{"compound": "bare NiSi (010) substrate (Pnma axes, b < a, c)", "system": "surface Si atom (bonded to 4 Ni and Si, and to O of the adsorbate; 0.1 Å above the adsorbate-free surface's top heavy atom) beside intact adsorbed CO2, coverage 0.89 per nm²", "method": "r²SCAN on r²SCAN+rVV10 geometries", "remark": "the thin slab distorts; the surface is metastable, as it has a lower form", "Q_Bader of Si (ground state) [e]": 1.01, "net Bader charge of the core-ionized silicon atom, core-hole charge included [e]": 0.35}
{"compound": "amorphous InGaZnO4 with a low mass density of 5.24 g cm⁻³", "system": "Zn atom (bonded to 4 O at 1.86 to 2.05 Å), defect-free, quenched sample 4", "method": "HSE06 on r²SCAN geometries", "remark": "such values missed their lab check; a learned potential made the glass", "⁶⁷Zn C_Q [MHz]": -26.6}
{"compound": "Si-I", "system": "Na_Si, in the growth that favours it most, with chemical potentials relative to the elements of -0.14 eV for Na and 0 eV for Si", "method": "r²SCAN with HSE06 band edges", "remark": "an unsure finite-size correction; not checked against measurements", "formation energy at the VBM for charge state -3 [eV]": 8.01}
{"compound": "Bi adatom on free-standing monolayer black phosphorus", "method": "r²SCAN+rVV10", "remark": "not checked against measurements", "binding energy of the free neutral atom to the sheet (positive if bound) [eV]": 0.63}
{"compound": "cyclo-CH2CH2CH2CHCHCH adsorbed on Rh(211)", "method": "rev-vdW-DF2", "nearest surface Rh distance from adsorbate C [Å]": 2.11, "maximum C-C bond length within the adsorbate [Å]": 1.53}
{"compound": "clean GaN(10-10) surface", "system": "reaction Al(CH3)3(g) → Al(CH3)2* + CH3* (dissociative adsorption; Al(CH3)2 goes to the N atom and CH3 to the Ga atom) at two bonded surface atoms (bare Ga and bare N), 1.32 nm² cell", "method": "RPBE//r²SCAN+rVV10", "remark": "not checked against measurements", "reaction energy relative to the separated reactants [eV]": -1.53}
{"compound": "Zr(NEtMe)4 adsorbed on amorphous Al2O3 with 7.2 OH per nm²", "system": "coverage 0.45 per nm², reacted: ZrC12H33N4 (with H from the surface, on O)", "method": "RPBE-D3//r²SCAN+rVV10", "remark": "not checked against measurements; one small patch, and a learned potential made the glass; the surface is metastable, as it has a lower form; other products may be lower", "reactive chemisorption energy, gas-phase reference (negative = exothermic) [eV]": -2.50}
{"compound": "gaseous TaF2(OH)", "system": "name: difluoro(hydroxo)tantalum", "method": "ωB97M-V//ωB97X-D3(BJ)", "remark": "not checked against measurements", "vertical ionization energy [eV]": 7.68, "adiabatic IP [eV]": 7.58, "adiabatic electron affinity EA_ad [eV]": 0.42}
{"compound": "am-In2O3", "system": "O atom (bonded to 4 In at 2.08 to 2.54 Å), defect-free, quenched sample 1", "method": "DFT (r2SCAN)", "remark": "such values missed their lab check; a learned potential made the glass", "¹⁷O C_Q [MHz]": -2.78, "electric field gradient asymmetry parameter": 0.59}
{"compound": "Ruddlesden-Popper-type Sr4Ti3O10", "system": "stress-free, space group Cmce, the ideal Ruddlesden-Popper cell's axes a ≤ b", "method": "DFT (PBEsol)", "lattice parameter along the a axis [Å]": 3.887, "b-axis length [Å]": 3.887, "unit cell parameter c [Å]": 28.018, "volume per formula unit [Å³]": 211.61}
{"compound": "clean beta-phase Si3N4(0001) substrate after CH4 adsorption", "system": "coverage 0.67 per nm², reacted: split into CH3 (on Si) and H (on N), 1 C-H bond opened", "method": "RPBE-D3//r²SCAN+rVV10", "remark": "not checked against measurements; the surface is metastable, as it has a lower form; other products may be lower", "reactive chemisorption energy, gas-phase reference (negative = exothermic) [eV]": -1.63}
{"compound": "gaseous BiCl2(NEtMe)", "method": "PBE0-D3(BJ)", "permanent dipole moment [D]": 4.02, "highest occupied molecular orbital (HOMO) energy [eV]": -6.75, "calculated energy difference between the LUMO and the HOMO [eV]": 5.07, "ZPVE [kJ mol⁻¹]": 294.2, "standard entropy S° at 298 K [J/(mol K)]": 444, "harmonic frequency of the strongest IR band [1/cm]": 2989}